Computed values

- ScYSe3 (Fddd, No. 70): r2SCAN+rVV10 net moment 0.00 μB per atom
- InAgBa2O4 (P4/mmm, No. 123): r2SCAN net moment 0.00 μB per atom
- Sc15RbO4 (P-6m2, No. 187): r2SCAN (remark: the magnetic order is undecided) net moment 0.39 μB per atom
- Al8ZnPt4Ni6Ti (P4mm, No. 99): r2SCAN net moment 0.00 μB per atom
- Nd11Ni4In9 (Cmmm): r2SCAN (remark: 4f moments left out) net moment 0.00 μB per atom
- Ag6CaO8 (Pm-3, No. 200): r2SCAN net moment 0.00 μB per atom
- SnTi16Zn15O48 (R3, No. 146): r2SCANh net moment 0.00 μB per atom
- Pt6NiCoMn8 (Cmcm, No. 63): r2SCAN net moment 0.00 μB per atom